First-principles data

crystal	space group	case	functional	result
Zr₂Ti₃Ge₄	P2₁/c, no. 14	at 8 gigapascals	MS-PBEl	density of electronic states g(E) within roughly 0.4 eV on either side of the Fermi level 0.560 states/eV per atom
SrCaCd₂O₄	I4/mmm, no. 139	-	PET-OMat-S (machine-learned potential)	lowest optical-branch frequency at the BZ center (negative for an imaginary mode) -224.4 cm^-1